DFT results

formula, system, functional, remark, parent bulk phase energy with the monoclinic (P21/c) bulk set to zero [meV per cation]
polar o-phase (Pca21) Hf0.5Zr0.5O2 (100) film with 3 layers of metal ions and vacuum on both sides, "polar axis c, Hf and Zr in alternate planes, bare, faces named by its polarization as cut", PBEsol on r2SCAN+rVV10 geometries, not checked against measurements, 55.2
a free-standing (101) film of 8 cation layers cut from polar orthorhombic (Pca21) ZrO2, "polar axis c, with 1 H2O taken up on each face per 37 Å² cell", r2SCAN+rVV10, not checked against measurements, 34.8